HSE06-D3(BJ)//r2SCAN+rVV10 predicts that the reaction In* + 3 HCl(g) + 2 N2H4(g) → In vacancy holding 3 H + InCl3(N2H4)2(g) at a top In atom (originally bonded to 5 O) on clean bixbyite In2O3(111) (periodic surface cell, 1.78 nm² in area) (remark: not checked against measurements) has a ΔE_rxn per atom removed (overall reaction) of -3.76 eV.